First-principles data

* AlCl3 adsorbed on Al-terminated Al3Ta(110) precovered with 8.6 F per nm², 1.4 nm² cell: rev-vdW-DF2 (remark: a rough estimate, and no saddle; the path's top lies elsewhere) energy to press the molecule through the layer, relative to the gas 0.15 eV
* antiferrodistortive strontium titanate, Mn_Ti defect, charge -2, spin 5/2, about Ci symmetry, nucleus: O with 1 Ti at 1.81 Å, 1 Mn at 2.08 Å and 4 Sr at 2.66 to 2.85 Å, 2.08 Å from the atom with the most spin, mean of 6 alike: DD-PBE0 on HSE06 geometries (remark: some of the distortion may be the host's own; the sign means little, as η is near 1) quadrupole coupling eQVzz/h of ¹⁷O -0.32 MHz
* the reaction Ru(C2H5)Cp(CO)* → Ru(C2H5)(CO)* + (Cp)* on Ru(10-11): harmonic transition-state theory on rev-vdW-DF2 (remark: this method missed its lab check on barriers; only an estimate, as no saddle converged) log10 of the backward rate constant in s⁻¹ (300 °C, per site at unit coverages) 8.1
* m-zirconia, Ta_Zr-C_O, most favourable atomic arrangement for each defect charge: DD-r²SCAN (remark: not checked against measurements) lowest principal value of the elastic dipole (positive if it expands the crystal) (charge -1, Fermi level at the valence band top) -1.8 eV, middle principal value of the elastic dipole (positive if it expands the crystal) (charge -1, Fermi level at the valence band top) 1.9 eV, highest principal value of the elastic dipole (positive if it expands the crystal) (charge -1, Fermi level at the valence band top) 5.4 eV
* the gas-phase protolysis W(CH3O)2F4 + CH3OH → W(CH3O)3F3 + HF: transition-state theory with Eckart tunneling on PBE0-D3(BJ)//ωB97X-D3(BJ) (remark: the same calculation in ωB97M-V missed its lab check on rates) log10 of the rate constant in cm³ molecule⁻¹ s⁻¹ (100 °C, high-pressure limit) -22.6, log10 of the rate constant in cm³ molecule⁻¹ s⁻¹ (200 °C, high-pressure limit) -21.0, log10 of the rate constant in cm³ molecule⁻¹ s⁻¹ (300 °C, high-pressure limit) -20.0, log10 of the rate constant in cm³ molecule⁻¹ s⁻¹ (400 °C, high-pressure limit) -19.2
* TiSi2 (space group Cmcm), He trapped at a vacancy of Ti, He next to 10 Si: DFT (r2SCAN) (remark: not checked against measurements) binding energy of interstitial He to the vacancy (positive if they attract, without zero-point energy) 2.95 eV, binding energy of interstitial He to the vacancy (positive if they attract, with zero-point energy) 2.99 eV
* pristine (0001) facet of Ti, ordered monolayer of the amine C8H19N (R-NH2 → RNH2*, R = octyl), packing density 3.85 molecules/nm², 2 per supercell: optB88-vdW on rev-vdW-DF2 geometries (remark: not checked against measurements; r2SCAN+rVV10's magnetism here may be an artefact; without spin, though the layer may be magnetic) reaction energy per molecule (from the uncoated surface and the gas, negative if favourable) -2.01 eV
* bare NiSi(010), in the setting Pnma, whose b is the shortest axis, recoil ejection of Si from the surface, kick along the outward normal to the Si atom, which has 4 Si-Ni and 1 Si-Si bonds to the surface and lies 0.01 Å below the highest atom, 1.13 nm² cell at 0 K, one trajectory after a recoil of 7.208 eV: r²SCAN molecular dynamics magnetic moment within the Si's atomic spheres (at 77.07 fs) 0.54 μB, magnetic moment within the Si's atomic spheres (at 102.76 fs) 0.54 μB, magnetic moment within the Si's atomic spheres (at 135.76 fs) 0.56 μB
* silicon vacancy (V_Si) in the vicinity of the Si(001)-Al2O3 interface, 3.0 Å into the Si from interface 2, the lower (001) face of Si against Al2O3, at a site bonded to 4 Si: HISS (remark: one site in one model; includes a wider rearrangement of the stack; a broken-symmetry spin state; the same calculation in HSE06 missed its lab check) effective correlation energy U (charge -1) 0.18 eV
* Sr-substituted polar orthorhombic ZrO2 with Sr on 3.12% of cation sites, having compensating vacancies on 1.56% and uncompensated vacancies on 1.56% of its O sites, relaxed lattice parameters and positions (zero stress), one Zr31SrO62 SQS, no configurational averaging: r²SCAN+rVV10 (remark: not checked against measurements) mean static permittivity (at fixed strain) 25.5, mean optical permittivity 5.18, static permittivity along the long axis a (at fixed strain) 21.7, static permittivity along b (at fixed strain) 26.5, static permittivity along the polar axis c (at fixed strain) 28.4
* reaction Ni(CH2CHCH2)(Cp)* → Ni(CH2CCH2)(Cp)* + H* on Si-terminated NiSi2(111) precovered with 15.6 Ni per nm², in-plane cell area 1.15 nm²: rev-vdW-DF2 (remark: this method missed its lab check on clean surfaces' barriers; it binds differently on the clean surface; the clean surface's value is doubtful) energy of the transition state less that on the clean surface, both relative to the gas -0.62 eV
* Ti2CN (space group I4_1/amd), Pd diffusing by the vacancy mechanism, atomically ordered alloy, impurity substituting for titanium and paired with a vacant titanium site: PBEsol on r²SCAN geometries (remark: the same calculation in r2SCAN missed its lab check) activation energy of diffusion at a fixed vacancy concentration 3.58 eV
* aqueous cleavage of the Si-N bond of Si(OSiH3)2(NH2)-NHSiH3 (a cluster model of silicon oxynitride) by HO2⁻ (keeping its O-O bond), associative pathway, 3 additional explicit waters, etchant concentration 1 mol/L: PBE0-D3(BJ)/SMD//B3LYP-D4 (remark: this method missed its lab check) Gibbs energy of the reactant complex relative to the separated reactants (25 °C) 14.8 kJ/mol, Gibbs energy of the first intermediate relative to the separated reactants (adduct, 25 °C) 6.7 kJ/mol, Gibbs energy of the second transition state relative to the separated reactants (H transfer, 25 °C) 24.4 kJ/mol, Gibbs energy of the second intermediate relative to the separated reactants (adduct, 25 °C) 27.3 kJ/mol, Gibbs energy of the third transition state relative to the separated reactants (Si-N breaks, 25 °C) 42.8 kJ/mol, Gibbs energy of the product complex relative to the separated reactants (25 °C) -14.6 kJ/mol
* product complex of the gas-phase protolysis Al(CH3CH(CH3)O)(CH3)2 + CH3SH → Al(CH3S)(CH3)2 + CH3CH(CH3)OH, spin singlet: r²SCAN-D4//ωB97X-D3(BJ) (remark: not checked against measurements) enthalpy at 298 K relative to the separated reactants -59.8 kJ/mol
* cobalt disilicide (space group Fm-3m), single additional In atom, having replaced one Si by kick-out, that Si pushed off its site: RPBE (remark: not checked against measurements; a lower pair with a displaced host atom isn't counted) formation energy relative to that of In's most stable site (extreme Co-rich limit, where a native defect costs no energy) 1.39 eV, formation energy relative to that of In's most stable site (extreme Si-rich limit, where a native defect costs no energy) 0.94 eV, formation energy relative to that of In's most stable site (chemical potentials midway between their two extremes) 1.16 eV
* gas-phase formation of SiH4 and AlH2(CH3O) from SiH3OCH3 and AlH3 via ligand exchange: r²SCAN-D4//ωB97X-D3(BJ) (remark: not checked against measurements) reaction enthalpy at 298 K -57.9 kJ/mol